## scandium tin oxide (Sc$_{6}$Sn$_{2}$O) (space group Fm$\bar{3}$m)
DFT-LDA results
volume: 18.6 Å³ per atom